K3PH6 [Cmc21, orthorhombic] by HSE06 → calculated energy band gap 3.7 eV
Fr2(OH)Br [P21/m, monoclinic] by HSE06 → calculated energy band gap 4.3 eV
WMoTe3Se [P-6m2, hexagonal] by r2SCAN+rVV10 → calculated energy band gap 0.4 eV
stibnite-type BiSbSe3 by HSE06 → calculated energy band gap 1.3 eV
Rb2IrBr2Cl4 [I4/mmm, tetragonal] by HSE06 → calculated energy band gap 0.8 eV
YPd2Bi [Pmmn, orthorhombic] by HSE06 → calculated energy band gap 0.0 eV
V10Ge6C [P-31m, trigonal] by r2SCAN → calculated energy band gap 0.0 eV
4H-barium manganite by HSE06 → calculated energy band gap 3.4 eV
BaTb2ZnO5 [Pnma, orthorhombic] by HSE06 (remark: 4f levels left out) → calculated energy band gap 4.6 eV
AgCuHgGeTe4 [I-4] by HSE06 → calculated energy band gap 0.2 eV
Sc4BBr3Cl2 [C2/m, monoclinic] by HSE06 → calculated energy band gap 0.0 eV
C17H20Br2O [P21] by HSE06 → calculated energy band gap 3.5 eV
FrCu2IBr2 [P21/m, monoclinic] by r2SCAN+rVV10 → calculated energy band gap 2.1 eV
Ba3Ir2Sn4 [C2/m, monoclinic] by r2SCAN → calculated energy band gap 0.0 eV
Li2HoBiS4 [P2/m, monoclinic] by HSE06 (remark: 4f levels left out) → calculated energy band gap 2.7 eV
PdCuAs [I4mm, tetragonal] by HSE06 → calculated energy band gap 0.0 eV
Ba2AsI [R-3m, rhombohedral] by HSE06 → calculated energy band gap 1.8 eV
Rb4PbO3 [Pbca, orthorhombic] by r2SCAN → calculated energy band gap 2.6 eV
Cs3Mg2H7 [I4/mmm, tetragonal] by HSE06 → calculated energy band gap 3.8 eV
Sr2Ca6RhAg [Fm-3m, cubic] by r2SCAN → calculated energy band gap 0.0 eV
MnFeTe4 [P2/m, monoclinic] by HSE06 → calculated energy band gap 0.0 eV
FrK2Cu3As2 [R-3m, rhombohedral] by HSE06 → calculated energy band gap 1.8 eV
Ni2Pd3Cu [P4/mmm, tetragonal] by r2SCAN → calculated energy band gap 0.0 eV
Ba2Ag3GaAl4 [P-4m2, tetragonal] by r2SCAN → calculated energy band gap 0.0 eV
BaIr2Ga9 [P6/mmm] by r2SCAN → calculated energy band gap 0.0 eV
Na2BaP2O7 [R32, rhombohedral] by HSE06 → calculated energy band gap 5.8 eV
TlAg2CeBr6 [R3] by HSE06 → calculated energy band gap 3.5 eV
SrPuRuO6 [P-31c, trigonal] by HSE06 → calculated energy band gap 2.3 eV
In3UBr7 [P1, triclinic] by r2SCAN+U → calculated energy band gap 1.0 eV
CsPu2Cl6 [C2/m, monoclinic] by r2SCAN+U → calculated energy band gap 0.2 eV
Cs3Ce2AgS6 [C2/m] by r2SCAN+rVV10 → calculated energy band gap 0.9 eV
antimony sulfide (Sb2S3) [R-3m, rhombohedral] by HSE06 → calculated energy band gap 0.8 eV [experiment: Sb2S3 (Pnma): band gap = 1.78 eV (298 K, direct)]